At the r2SCAN+U+rVV10 level, KCu₃O₄ (potassium copper oxide) (Pm3̄n) shows a largest site-resolved magnetic moment of 0.45 μ_B, a μ_0M of 0.00 T, a Fermi-level spin polarization magnitude of 0.00 % and an energy of the lowest non-ferromagnetic order relative to the ferromagnetic state of -22 meV per magnetic atom.

At the r2SCAN level, the (201) surface plane of ordered Mg₀.₇₅Zn₀.₂₅O (Cmmm) shows a surface energy of 1.0 J/m2.